1. PtSnS4 (space group No. 109): PET-MAD-S 1.6 (machine-learned potential) min. optical phonon freq. at Γ (imag. as negative) -107.5 cm-1
2. C6H14O5 (space group C2), at 4.5 GPa: rVV10 min. optical phonon freq. at Γ (imag. as negative) 69.21 cm-1
3. ordered Hg0.5Mg0.5S0.25Se0.75 (space group No. 156): PET-OMAD-S (machine-learned potential) min. optical phonon freq. at Γ (imag. as negative) 17.60 cm-1
4. In2TeSe (space group P-6m2): PET-OMat-S+D3(BJ) (machine-learned potential) min. optical phonon freq. at Γ (imag. as negative) 17.49 cm-1
5. C24H15F6O8BiS8 (space group No. 2): SevenNet-l3i5+D3(BJ) (machine-learned potential) min. optical phonon freq. at Γ (imag. as negative) -883.1 cm-1
6. InRu2Pa (space group No. 225): DFT-r2SCAN min. optical phonon freq. at Γ (imag. as negative) 108.6 cm-1
7. Al3Cd4MgBa2 (space group No. 115): MACE-MPA-0 (machine-learned potential) min. optical phonon freq. at Γ (imag. as negative) 48.04 cm-1
8. Cd6W (space group No. 225): DFT-PBEsol min. optical phonon freq. at Γ (imag. as negative) 46.30 cm-1
9. MoV8Nb (space group No. 12): MACE-MPA-0 (machine-learned potential) min. optical phonon freq. at Γ (imag. as negative) 129.0 cm-1
10. C18H10Cl2N2O4 (space group No. 14), under 6 GPa: PET-MAD-S 1.6+D3(BJ) (machine-learned potential) min. optical phonon freq. at Γ (imag. as negative) 60.32 cm-1
11. Nb3Co2Al3 (space group P-62m): DFT-HSE06 (remark: doubtful: the run may have ended in a false, metastable or unconverged electronic or spin state) min. optical phonon freq. at Γ (imag. as negative) -638.4 cm-1
12. Al6NiCo (space group No. 160): EAM (force field) min. optical phonon freq. at Γ (imag. as negative) 47.14 cm-1
13. Ta5VIrSb (space group Pmm2): DFT-PBEsol min. optical phonon freq. at Γ (imag. as negative) 78.41 cm-1
14. AlMg3Ba4 (space group No. 123): PET-OMAD-S (machine-learned potential) min. optical phonon freq. at Γ (imag. as negative) 37.24 cm-1
15. Mn2NiZn3 (space group P4/mmm): MACE-MPA-0 (machine-learned potential) min. optical phonon freq. at Γ (imag. as negative) 106.0 cm-1
16. Sn6AgCu (space group No. 148): DFT-PBEsol min. optical phonon freq. at Γ (imag. as negative) 26.62 cm-1
17. AgZn5 (space group P4/mmm): DFT-PBEsol min. optical phonon freq. at Γ (imag. as negative) 54.65 cm-1
18. Sc2SrS4 (space group No. 97): PET-MAD-S 1.6 (machine-learned potential) min. optical phonon freq. at Γ (imag. as negative) 48.45 cm-1
19. TiWSr2O6 (space group No. 12): DFT-PBEsol min. optical phonon freq. at Γ (imag. as negative) 22.75 cm-1
20. cubic Al3Ti, ε = -3% along [110], all other strain components zero: PET-MAD-S 1.6 (machine-learned potential) min. optical phonon freq. at Γ (imag. as negative) 282.3 cm-1
21. LaPdCuGa (space group R3m): PET-OMat-S (machine-learned potential) min. optical phonon freq. at Γ (imag. as negative) 60.27 cm-1
22. Nb2Ir3 (space group I4/mmm): PET-OMat-S (machine-learned potential) min. optical phonon freq. at Γ (imag. as negative) 81.75 cm-1
23. Pd3SrB (space group No. 74): DFT-PBEsol min. optical phonon freq. at Γ (imag. as negative) 55.62 cm-1
24. C4H10N2O4 (space group No. 19), under 2 GPa: r2SCAN+D3(BJ) min. optical phonon freq. at Γ (imag. as negative) 51.87 cm-1